According to DFT-PBEsol, trigonal Pb1 S1 Se2 Zn2 in P3m1, trigonal has a formation energy of -0.5 eV per atom.